DFT results

AM05 run on TiHf2NbO8 (space group C2/m) (remark: doubtful) finished: volume per atom = 11.8 Å³ per atom